Relaxed structures from a DFT study of a neutral N atom on Si's site in clean Si(001)-2×1, strained by −1.5% in its plane

They can include metastable forms and reference structures, such as a clean host or a free molecule. Learned potentials proposed many of the starting structures, and made any amorphous part.

A slab (H32NSi223, net moment 1 μB), relaxed in r2SCAN+rVV10 with the first 64 atoms held:
256
Lattice="15.1441 0 0 0 15.1441 0 0 0 32.5" pbc="T T F"
H 1.122 1.893 6
H 2.664 1.893 6
H 4.908 1.893 6
H 6.45 1.893 6
H 8.694 1.893 6
H 10.236 1.893 6
H 12.48 1.893 6
H 14.022 1.893 6
H 1.122 5.679 6
H 2.664 5.679 6
H 4.908 5.679 6
H 6.45 5.679 6
H 8.694 5.679 6
H 10.236 5.679 6
H 12.48 5.679 6
H 14.022 5.679 6
H 1.122 9.465 6
H 2.664 9.465 6
H 4.908 9.465 6
H 6.45 9.465 6
H 8.694 9.465 6
H 10.236 9.465 6
H 12.48 9.465 6
H 14.022 9.465 6
H 1.122 13.251 6
H 2.664 13.251 6
H 4.908 13.251 6
H 6.45 13.251 6
H 8.694 13.251 6
H 10.236 13.251 6
H 12.48 13.251 6
H 14.022 13.251 6
Si 0 1.893 6.98
Si 3.786 1.893 6.98
Si 7.572 1.893 6.98
Si 11.358 1.893 6.98
Si 0 5.679 6.98
Si 3.786 5.679 6.98
Si 7.572 5.679 6.98
Si 11.358 5.679 6.98
Si 0 9.465 6.98
Si 3.786 9.465 6.98
Si 7.572 9.465 6.98
Si 11.358 9.465 6.98
Si 0 13.251 6.98
Si 3.786 13.251 6.98
Si 7.572 13.251 6.98
Si 11.358 13.251 6.98
Si 0 0 8.354
Si 3.786 0 8.354
Si 7.572 0 8.354
Si 11.358 0 8.354
Si 0 3.786 8.354
Si 3.786 3.786 8.354
Si 7.572 3.786 8.354
Si 11.358 3.786 8.354
Si 0 7.572 8.354
Si 3.786 7.572 8.354
Si 7.572 7.572 8.354
Si 11.358 7.572 8.354
Si 0 11.358 8.354
Si 3.786 11.358 8.354
Si 7.572 11.358 8.354
Si 11.358 11.358 8.354
Si 1.897 0.01 9.729
Si 5.678 0.001 9.727
Si 9.466 0.002 9.72
Si 13.247 0.008 9.734
Si 1.895 3.788 9.723
Si 5.679 3.787 9.727
Si 9.465 3.787 9.719
Si 13.249 3.787 9.73
Si 1.895 7.571 9.723
Si 5.679 7.571 9.727
Si 9.465 7.571 9.719
Si 13.249 7.571 9.73
Si 1.897 11.348 9.728
Si 13.247 11.349 9.735
Si 5.678 11.357 9.727
Si 9.466 11.356 9.72
Si 1.907 1.908 11.109
Si 5.677 1.896 11.102
Si 9.467 1.896 11.088
Si 13.239 1.905 11.118
Si 1.897 5.68 11.094
Si 5.681 5.679 11.102
Si 9.464 5.68 11.087
Si 13.247 5.68 11.107
Si 1.907 9.451 11.109
Si 5.677 9.462 11.103
Si 9.466 9.462 11.088
Si 13.237 9.452 11.12
Si 1.892 13.251 11.084
Si 5.677 13.251 11.098
Si 9.466 13.251 11.083
Si 13.251 13.251 11.098
Si 0.007 1.899 12.469
Si 3.801 1.92 12.499
Si 7.58 1.89 12.46
Si 11.33 1.915 12.494
Si 0.007 5.68 12.465
Si 3.786 5.681 12.475
Si 7.581 5.679 12.467
Si 11.342 5.68 12.474
Si 3.8 9.439 12.5
Si 11.328 9.441 12.497
Si 0.007 9.46 12.469
Si 7.579 9.469 12.46
Si 0.007 13.251 12.463
Si 3.776 13.251 12.46
Si 7.58 13.251 12.458
Si 11.35 13.25 12.461
Si 0.015 0.002 13.833
Si 3.774 0.001 13.832
Si 11.347 0 13.834
Si 0.008 3.793 13.841
Si 7.582 3.781 13.831
Si 0.015 7.568 13.84
Si 7.589 7.577 13.832
Si 0.008 11.357 13.833
Si 3.768 11.357 13.834
Si 7.582 11.36 13.83
Si 11.339 11.357 13.835
Si 7.59 15.142 13.829
Si 3.809 3.827 13.891
Si 11.309 3.82 13.882
Si 3.816 7.534 13.894
Si 11.313 7.537 13.888
Si 1.896 0.002 15.23
Si 13.253 0.003 15.177
Si 1.894 3.791 15.236
Si 13.239 3.792 15.186
Si 1.901 7.572 15.237
Si 13.248 7.57 15.187
Si 1.886 11.358 15.23
Si 5.674 11.361 15.171
Si 9.458 11.36 15.228
Si 13.245 11.357 15.178
Si 5.683 15.14 15.168
Si 9.468 15.139 15.227
Si 5.742 3.835 15.256
Si 9.401 3.821 15.296
Si 5.752 7.528 15.258
Si 9.405 7.533 15.303
Si 5.675 1.89 16.524
Si 13.248 1.895 16.539
Si 13.195 5.681 16.544
Si 5.681 9.471 16.533
Si 13.249 9.466 16.542
Si 5.673 13.252 16.53
Si 13.25 13.252 16.533
Si 1.89 1.895 16.612
Si 9.466 1.889 16.606
Si 1.932 5.681 16.608
Si 1.891 9.467 16.615
Si 9.466 9.469 16.611
Si 9.463 13.25 16.611
Si 1.889 13.252 16.607
Si 5.948 5.68 16.738
Si 9.201 5.671 16.782
Si 3.824 1.9 17.938
Si 11.394 1.9 17.947
Si 15.103 1.893 17.946
Si 7.531 1.988 17.913
N 7.535 5.672 17.914
Si 15.099 5.681 17.94
Si 7.536 9.374 17.928
Si 3.826 9.465 17.943
Si 3.819 13.253 17.938
Si 7.527 13.252 17.93
Si 11.397 13.25 17.94
Si 15.103 13.251 17.94
Si 3.911 5.682 17.95
Si 11.296 5.678 17.961
Si 11.395 9.462 17.951
Si 15.104 9.464 17.95
Si 7.543 4.062 19.087
Si 7.504 7.303 19.111
Si 3.816 0.005 19.303
Si 7.486 0.049 19.289
Si 11.396 0 19.309
Si 3.853 3.794 19.31
Si 11.441 3.792 19.324
Si 15.105 3.792 19.308
Si 3.812 7.569 19.309
Si 11.396 7.568 19.323
Si 15.063 7.566 19.316
Si 7.535 11.32 19.298
Si 3.862 11.361 19.311
Si 11.444 11.361 19.317
Si 15.109 11.362 19.314
Si 15.062 15.141 19.314
Si 9.428 0.013 20.54
Si 9.433 3.877 20.472
Si 9.393 7.51 20.491
Si 1.866 0.006 20.566
Si 1.909 3.8 20.569
Si 1.863 7.572 20.573
Si 1.916 11.365 20.571
Si 9.484 11.371 20.552
Si 5.756 3.867 20.689
Si 5.692 7.503 20.701
Si 5.654 0.012 20.769
Si 13.286 3.793 20.801
Si 13.227 7.562 20.802
Si 5.713 11.355 20.776
Si 13.285 11.36 20.802
Si 13.223 15.141 20.797
Si 9.396 1.951 21.811
Si 9.404 9.441 21.833
Si 1.877 1.903 21.904
Si 1.887 5.685 21.924
Si 9.462 5.687 21.928
Si 1.88 9.469 21.91
Si 1.896 13.26 21.916
Si 9.456 13.271 21.908
Si 5.709 1.944 22.116
Si 5.702 9.423 22.123
Si 13.246 1.894 22.197
Si 5.669 5.681 22.19
Si 13.256 5.676 22.223
Si 13.259 9.459 22.2
Si 5.683 13.259 22.18
Si 13.265 13.252 22.217
Si 7.667 1.821 23.409
Si 3.703 2.034 23.397
Si 11.195 2.016 23.359
Si 7.661 9.348 23.421
Si 3.706 9.544 23.404
Si 11.216 9.525 23.374
Si 3.701 13.134 23.447
Si 0.097 1.79 23.466
Si 11.259 5.534 23.479
Si 3.684 5.555 23.459
Si 0.108 5.794 23.482
Si 7.655 5.803 23.461
Si 0.106 9.357 23.473
Si 11.258 13.127 23.463
Si 0.124 13.366 23.474
Si 7.662 13.378 23.452
Si 10.34 15.137 24.141
Si 2.843 0.013 24.154
Si 0.997 3.786 24.207
Si 8.555 3.807 24.197
Si 10.336 7.534 24.169
Si 2.813 7.563 24.193
Si 1.003 11.355 24.217
Si 8.532 11.359 24.165
Si 0.639 0.016 24.947
Si 8.145 0.038 24.906
Si 10.769 3.739 24.949
Si 3.219 3.769 24.947
Si 8.134 7.587 24.945
Si 3.239 11.332 24.919
Si 10.742 11.299 24.877
Si 0.608 7.578 24.965

A slab (H32NSi223, net moment 1 μB), relaxed in r2SCAN+rVV10 with the first 64 atoms held:
256
Lattice="15.1441 0 0 0 15.1441 0 0 0 32.5" pbc="T T F"
H 1.122 1.893 6
H 2.664 1.893 6
H 4.908 1.893 6
H 6.45 1.893 6
H 8.694 1.893 6
H 10.236 1.893 6
H 12.48 1.893 6
H 14.022 1.893 6
H 1.122 5.679 6
H 2.664 5.679 6
H 4.908 5.679 6
H 6.45 5.679 6
H 8.694 5.679 6
H 10.236 5.679 6
H 12.48 5.679 6
H 14.022 5.679 6
H 1.122 9.465 6
H 2.664 9.465 6
H 4.908 9.465 6
H 6.45 9.465 6
H 8.694 9.465 6
H 10.236 9.465 6
H 12.48 9.465 6
H 14.022 9.465 6
H 1.122 13.251 6
H 2.664 13.251 6
H 4.908 13.251 6
H 6.45 13.251 6
H 8.694 13.251 6
H 10.236 13.251 6
H 12.48 13.251 6
H 14.022 13.251 6
Si 0 1.893 6.98
Si 3.786 1.893 6.98
Si 7.572 1.893 6.98
Si 11.358 1.893 6.98
Si 0 5.679 6.98
Si 3.786 5.679 6.98
Si 7.572 5.679 6.98
Si 11.358 5.679 6.98
Si 0 9.465 6.98
Si 3.786 9.465 6.98
Si 7.572 9.465 6.98
Si 11.358 9.465 6.98
Si 0 13.251 6.98
Si 3.786 13.251 6.98
Si 7.572 13.251 6.98
Si 11.358 13.251 6.98
Si 0 0 8.354
Si 3.786 0 8.354
Si 7.572 0 8.354
Si 11.358 0 8.354
Si 0 3.786 8.354
Si 3.786 3.786 8.354
Si 7.572 3.786 8.354
Si 11.358 3.786 8.354
Si 0 7.572 8.354
Si 3.786 7.572 8.354
Si 7.572 7.572 8.354
Si 11.358 7.572 8.354
Si 0 11.358 8.354
Si 3.786 11.358 8.354
Si 7.572 11.358 8.354
Si 11.358 11.358 8.354
Si 1.893 0 9.716
Si 5.682 0 9.726
Si 9.462 0 9.718
Si 13.251 0 9.724
Si 1.893 3.785 9.715
Si 9.445 3.817 9.744
Si 13.251 3.784 9.722
Si 1.893 7.572 9.713
Si 5.677 7.573 9.723
Si 9.468 7.571 9.716
Si 13.252 7.572 9.72
Si 9.445 11.325 9.745
Si 1.893 11.359 9.715
Si 13.251 11.36 9.722
Si 5.699 3.818 9.752
Si 5.698 11.329 9.751
Si 1.895 1.893 11.081
Si 5.682 1.903 11.093
Si 9.463 1.903 11.078
Si 13.25 1.893 11.095
Si 1.894 5.68 11.076
Si 9.419 5.731 11.142
Si 13.252 5.679 11.089
Si 9.418 9.411 11.144
Si 1.893 9.464 11.076
Si 13.251 9.464 11.089
Si 5.682 13.241 11.092
Si 9.463 13.24 11.078
Si 1.894 13.251 11.081
Si 13.25 13.251 11.095
Si 5.724 5.733 11.157
Si 5.722 9.415 11.154
Si 3.781 5.682 12.447
Si 11.348 5.68 12.444
Si 3.781 9.462 12.446
Si 11.347 9.463 12.445
Si 0.008 1.892 12.455
Si 3.781 1.896 12.455
Si 7.581 1.945 12.452
Si 11.347 1.895 12.455
Si 0.009 5.678 12.451
Si 0.008 9.465 12.451
Si 3.781 13.249 12.455
Si 7.581 13.199 12.452
Si 11.347 13.249 12.455
Si 0.008 13.251 12.455
Si 7.581 5.943 12.63
Si 7.576 9.202 12.629
Si 0.009 -0.001 13.824
Si 3.771 0 13.821
Si 7.582 0 13.811
Si 11.338 0 13.822
Si 0.018 3.786 13.821
Si 3.783 3.791 13.821
Si 11.343 3.791 13.821
Si 7.589 3.886 13.826
Si 0.01 7.572 13.816
Si 3.876 7.572 13.807
N 7.577 7.571 13.798
Si 11.244 7.571 13.802
Si 7.588 11.258 13.827
Si 0.018 11.357 13.821
Si 3.783 11.353 13.821
Si 11.343 11.353 13.821
Si 5.952 7.575 14.966
Si 9.194 7.567 15.012
Si 13.196 7.572 15.148
Si 1.89 0 15.217
Si 5.68 0 15.158
Si 9.454 -0.001 15.213
Si 13.244 0 15.163
Si 1.902 3.787 15.214
Si 5.691 3.786 15.166
Si 9.462 3.785 15.219
Si 13.253 3.788 15.16
Si 1.941 7.571 15.2
Si 1.902 11.356 15.214
Si 5.69 11.358 15.167
Si 9.462 11.357 15.218
Si 13.253 11.356 15.16
Si 5.744 5.732 16.438
Si 5.741 9.414 16.44
Si 5.686 1.891 16.52
Si 13.249 1.894 16.52
Si 9.401 5.729 16.512
Si 13.243 5.687 16.51
Si 9.399 9.411 16.508
Si 13.242 9.457 16.51
Si 13.249 13.249 16.52
Si 5.685 13.255 16.521
Si 1.896 1.894 16.596
Si 9.459 1.89 16.596
Si 1.902 5.687 16.585
Si 1.902 9.456 16.584
Si 1.896 13.249 16.595
Si 9.458 13.252 16.596
Si 3.83 1.893 17.924
Si 7.534 1.891 17.935
Si 11.391 1.893 17.923
Si 15.107 1.895 17.925
Si 3.866 5.718 17.867
Si 7.532 5.675 17.922
Si 11.354 5.716 17.867
Si 15.106 5.688 17.915
Si 3.863 9.426 17.868
Si 11.351 9.425 17.864
Si 7.531 9.467 17.921
Si 15.106 9.456 17.914
Si 11.391 13.249 17.923
Si 15.107 13.248 17.925
Si 3.83 13.251 17.924
Si 7.533 13.252 17.935
Si 3.873 0 19.299
Si 7.538 -0.001 19.307
Si 11.437 -0.001 19.296
Si 15.111 0 19.294
Si 3.847 3.814 19.255
Si 7.488 3.787 19.3
Si 11.366 3.813 19.256
Si 15.064 3.795 19.286
Si 3.881 7.572 19.287
Si 7.537 7.571 19.291
Si 11.427 7.572 19.282
Si 15.112 7.572 19.294
Si 3.844 11.33 19.256
Si 11.364 11.328 19.254
Si 15.063 11.349 19.287
Si 7.487 11.355 19.299
Si 1.923 0.003 20.548
Si 1.884 3.805 20.518
Si 9.437 3.79 20.549
Si 1.929 7.574 20.541
Si 1.883 11.344 20.52
Si 9.435 11.351 20.548
Si 9.488 7.57 20.551
Si 9.494 15.142 20.557
Si 13.204 3.801 20.746
Si 13.202 11.339 20.745
Si 5.709 0 20.788
Si 13.28 -0.001 20.772
Si 5.645 3.791 20.777
Si 5.714 7.571 20.781
Si 13.275 7.572 20.764
Si 5.644 11.351 20.776
Si 1.901 1.91 21.875
Si 9.466 1.896 21.898
Si 1.898 5.681 21.89
Si 9.462 5.679 21.902
Si 1.899 9.467 21.89
Si 9.462 9.462 21.901
Si 1.9 13.241 21.876
Si 9.465 13.244 21.899
Si 5.676 1.898 22.192
Si 13.244 1.904 22.164
Si 5.679 5.679 22.196
Si 13.245 5.68 22.177
Si 5.678 9.463 22.195
Si 13.245 9.463 22.178
Si 5.677 13.244 22.19
Si 13.242 13.236 22.164
Si 3.676 1.787 23.444
Si 11.26 1.786 23.443
Si 0.101 2.018 23.414
Si 0.099 5.563 23.433
Si 11.257 5.794 23.449
Si 11.256 9.352 23.448
Si 0.101 9.576 23.433
Si 0.1 13.122 23.416
Si 3.676 13.354 23.441
Si 11.26 13.358 23.444
Si 7.675 2.009 23.451
Si 7.674 5.564 23.456
Si 3.68 5.79 23.451
Si 3.681 9.35 23.453
Si 7.674 9.578 23.456
Si 7.674 13.133 23.45
Si 8.559 -0.001 24.187
Si 2.784 3.787 24.188
Si 10.373 3.788 24.192
Si 0.982 7.569 24.178
Si 8.562 7.571 24.195
Si 2.787 11.353 24.189
Si 10.369 11.358 24.191
Si 0.964 15.142 24.155
Si 10.775 0 24.933
Si 0.568 3.783 24.935
Si 3.189 7.57 24.945
Si 10.775 7.573 24.947
Si 0.571 11.356 24.934
Si 3.17 15.142 24.919
Si 8.162 3.784 24.952
Si 8.158 11.358 24.953

A slab (H32NSi223, net moment 1 μB), relaxed in r2SCAN+rVV10 with the first 64 atoms held:
256
Lattice="15.1441 0 0 0 15.1441 0 0 0 32.5" pbc="T T F"
H 1.122 1.893 6
H 2.664 1.893 6
H 4.908 1.893 6
H 6.45 1.893 6
H 8.694 1.893 6
H 10.236 1.893 6
H 12.48 1.893 6
H 14.022 1.893 6
H 1.122 5.679 6
H 2.664 5.679 6
H 4.908 5.679 6
H 6.45 5.679 6
H 8.694 5.679 6
H 10.236 5.679 6
H 12.48 5.679 6
H 14.022 5.679 6
H 1.122 9.465 6
H 2.664 9.465 6
H 4.908 9.465 6
H 6.45 9.465 6
H 8.694 9.465 6
H 10.236 9.465 6
H 12.48 9.465 6
H 14.022 9.465 6
H 1.122 13.251 6
H 2.664 13.251 6
H 4.908 13.251 6
H 6.45 13.251 6
H 8.694 13.251 6
H 10.236 13.251 6
H 12.48 13.251 6
H 14.022 13.251 6
Si 0 1.893 6.98
Si 3.786 1.893 6.98
Si 7.572 1.893 6.98
Si 11.358 1.893 6.98
Si 0 5.679 6.98
Si 3.786 5.679 6.98
Si 7.572 5.679 6.98
Si 11.358 5.679 6.98
Si 0 9.465 6.98
Si 3.786 9.465 6.98
Si 7.572 9.465 6.98
Si 11.358 9.465 6.98
Si 0 13.251 6.98
Si 3.786 13.251 6.98
Si 7.572 13.251 6.98
Si 11.358 13.251 6.98
Si 0 0 8.354
Si 3.786 0 8.354
Si 7.572 0 8.354
Si 11.358 0 8.354
Si 0 3.786 8.354
Si 3.786 3.786 8.354
Si 7.572 3.786 8.354
Si 11.358 3.786 8.354
Si 0 7.572 8.354
Si 3.786 7.572 8.354
Si 7.572 7.572 8.354
Si 11.358 7.572 8.354
Si 0 11.358 8.354
Si 3.786 11.358 8.354
Si 7.572 11.358 8.354
Si 11.358 11.358 8.354
Si 1.893 0 9.716
Si 5.682 0 9.726
Si 9.462 0 9.718
Si 13.251 0 9.724
Si 1.894 3.785 9.714
Si 9.446 3.818 9.745
Si 13.251 3.784 9.722
Si 1.893 7.572 9.713
Si 5.677 7.573 9.723
Si 9.467 7.571 9.716
Si 13.251 7.572 9.72
Si 5.698 11.329 9.75
Si 9.445 11.325 9.746
Si 1.894 11.36 9.715
Si 13.251 11.36 9.722
Si 5.699 3.817 9.751
Si 1.895 1.893 11.081
Si 5.683 1.904 11.093
Si 9.464 1.903 11.078
Si 13.251 1.893 11.095
Si 1.894 5.68 11.076
Si 9.418 5.733 11.144
Si 13.251 5.679 11.089
Si 9.417 9.41 11.145
Si 1.893 9.464 11.076
Si 13.251 9.464 11.089
Si 5.683 13.241 11.093
Si 9.464 13.241 11.078
Si 1.895 13.251 11.081
Si 13.251 13.251 11.095
Si 5.724 5.731 11.155
Si 5.722 9.416 11.153
Si 3.781 5.682 12.446
Si 11.348 5.682 12.445
Si 3.781 9.463 12.445
Si 11.347 9.463 12.446
Si 0.01 1.893 12.454
Si 3.782 1.895 12.454
Si 7.583 1.945 12.452
Si 11.348 1.896 12.455
Si 0.009 5.678 12.451
Si 0.008 9.465 12.451
Si 3.782 13.249 12.455
Si 7.582 13.199 12.452
Si 11.348 13.249 12.455
Si 0.009 13.251 12.455
Si 7.577 5.942 12.631
Si 7.574 9.203 12.629
Si 0.02 0 13.823
Si 3.781 0 13.822
Si 7.592 0 13.811
Si 11.349 0 13.822
Si 0.011 3.786 13.821
Si 3.776 3.791 13.82
Si 11.335 3.791 13.821
Si 7.583 3.885 13.827
Si 0.019 7.571 13.816
Si 3.884 7.573 13.805
N 7.577 7.572 13.799
Si 11.253 7.572 13.805
Si 7.582 11.259 13.827
Si 0.011 11.357 13.821
Si 3.776 11.354 13.82
Si 11.335 11.354 13.821
Si 5.96 7.574 14.963
Si 9.203 7.569 15.016
Si 13.208 7.573 15.148
Si 1.902 0 15.217
Si 5.692 0 15.158
Si 9.467 0 15.213
Si 13.257 0 15.164
Si 1.893 3.787 15.214
Si 5.682 3.785 15.164
Si 9.454 3.786 15.22
Si 13.244 3.788 15.16
Si 1.952 7.571 15.2
Si 1.894 11.357 15.214
Si 5.682 11.358 15.165
Si 9.454 11.358 15.219
Si 13.244 11.357 15.16
Si 5.748 5.73 16.436
Si 5.746 9.414 16.438
Si 5.689 1.891 16.521
Si 13.252 1.895 16.52
Si 9.405 5.73 16.514
Si 13.246 5.687 16.51
Si 9.404 9.412 16.512
Si 13.245 9.458 16.51
Si 13.251 13.249 16.52
Si 5.688 13.254 16.521
Si 1.898 1.894 16.596
Si 9.462 1.891 16.597
Si 1.905 5.687 16.584
Si 1.905 9.457 16.584
Si 1.898 13.25 16.595
Si 9.462 13.253 16.596
Si 3.833 1.895 17.924
Si 7.537 1.891 17.935
Si 11.395 1.895 17.924
Si 15.109 1.894 17.926
Si 3.871 5.717 17.863
Si 7.537 5.677 17.922
Si 11.359 5.715 17.868
Si 15.11 5.689 17.914
Si 3.868 9.428 17.866
Si 11.356 9.429 17.867
Si 7.536 9.467 17.921
Si 15.109 9.456 17.914
Si 3.833 13.249 17.923
Si 11.394 13.248 17.924
Si 7.537 13.254 17.934
Si 15.109 13.25 17.925
Si 3.829 -0.001 19.295
Si 7.494 0 19.308
Si 11.393 0 19.294
Si 15.065 0 19.296
Si 3.9 3.814 19.257
Si 7.543 3.788 19.297
Si 11.42 3.814 19.26
Si 15.115 3.795 19.285
Si 3.836 7.572 19.28
Si 7.493 7.572 19.293
Si 11.383 7.572 19.281
Si 15.066 7.572 19.295
Si 3.898 11.331 19.258
Si 11.418 11.33 19.259
Si 15.114 11.349 19.284
Si 7.542 11.356 19.296
Si 1.873 -0.001 20.545
Si 1.943 3.805 20.517
Si 1.879 7.571 20.536
Si 1.941 11.34 20.518
Si 9.444 0 20.558
Si 9.497 3.791 20.55
Si 9.437 7.572 20.552
Si 9.495 11.353 20.55
Si 13.271 3.803 20.75
Si 13.27 11.341 20.749
Si 5.651 0 20.786
Si 13.221 -0.001 20.774
Si 5.714 3.792 20.776
Si 5.654 7.572 20.778
Si 13.215 7.572 20.766
Si 5.713 11.352 20.775
Si 1.913 1.907 21.873
Si 9.474 1.897 21.899
Si 1.905 5.681 21.888
Si 9.468 5.681 21.903
Si 1.907 9.462 21.888
Si 9.467 9.464 21.904
Si 1.91 13.236 21.873
Si 9.472 13.247 21.899
Si 5.683 1.898 22.19
Si 13.247 1.906 22.167
Si 5.685 5.681 22.193
Si 13.249 5.682 22.18
Si 5.685 9.464 22.192
Si 13.249 9.463 22.181
Si 5.682 13.246 22.189
Si 13.246 13.237 22.167
Si 0.108 1.795 23.411
Si 7.681 1.785 23.448
Si 3.685 2.013 23.445
Si 11.264 2.011 23.447
Si 3.687 5.569 23.449
Si 0.107 5.794 23.432
Si 0.108 9.35 23.431
Si 3.688 9.579 23.449
Si 3.684 13.134 23.443
Si 11.262 13.134 23.448
Si 0.107 13.349 23.412
Si 7.68 13.36 23.448
Si 11.261 5.569 23.451
Si 7.679 5.793 23.457
Si 7.678 9.351 23.457
Si 11.261 9.577 23.452
Si 2.801 0.002 24.175
Si 10.382 0.001 24.183
Si 0.994 3.791 24.177
Si 8.568 3.789 24.194
Si 2.8 7.574 24.191
Si 10.373 7.573 24.196
Si 1 11.353 24.171
Si 8.566 11.356 24.195
Si 0.583 0 24.891
Si 8.169 0 24.939
Si 3.201 3.789 24.946
Si 10.782 3.789 24.948
Si 0.584 7.572 24.932
Si 3.204 11.359 24.946
Si 10.779 11.358 24.949
Si 8.161 7.572 24.954
